crystal, space group, functional, result
Cs2Tl3InBr6, C2/m, HSE06 hybrid DFT, calculated direct gap Eg^dir 3.15 eV; calculated band gap with SOC 2.99 eV; calculated minimum direct band gap with spin-orbit coupling 3.01 eV
BaSrPBr, R3m, r²SCAN+rVV10, calculated direct gap Eg^dir 1.61 eV
ordered VI₀.₅Br₁.₅, C2/m, HSE06 hybrid DFT, calculated direct gap Eg^dir 3.97 eV; calculated band gap with SOC 3.84 eV
K₂Pb(CO₃)₂, R-3m, HSE06 hybrid DFT, calculated direct gap Eg^dir 4.81 eV; calculated band gap with SOC 4.27 eV; calculated minimum direct band gap with spin-orbit coupling 4.51 eV
SrVTeO6, P312, HSE06 hybrid DFT, calculated direct gap Eg^dir 3.06 eV; calculated band gap with SOC 3.00 eV
ZnInAlO₄, Cmcm, GW (G0W0 from r²SCAN), calculated direct gap Eg^dir 4.22 eV; QP weight at the VBM 0.77; QP renormalization factor Z_CBM 0.84; calculated band gap with SOC 4.04 eV; calculated minimum direct band gap with spin-orbit coupling 4.22 eV
Cs₂BaThS₄, P2/m, r²SCAN+rVV10, calculated direct gap Eg^dir 2.46 eV; calculated band gap with SOC 2.43 eV
C₇H₆S₄, P2₁/c, HSE06 hybrid DFT, calculated direct gap Eg^dir 2.65 eV; calculated band gap with SOC 2.59 eV
Eu₂CuGe₄O₁₂, P-1, r²SCAN+U, calculated direct gap Eg^dir 0.57 eV
Cs2VTe3, Cmcm, HSE06 hybrid DFT, calculated direct gap Eg^dir 0.72 eV; calculated band gap with SOC 0.71 eV
C₁₂H₂₀AuF₆N₄Sb, P-1, r²SCAN+rVV10, calculated direct gap Eg^dir 3.55 eV; calculated band gap with SOC 3.41 eV
CsYCoS₃, Cmcm, HSE06 hybrid DFT, calculated direct gap Eg^dir 2.57 eV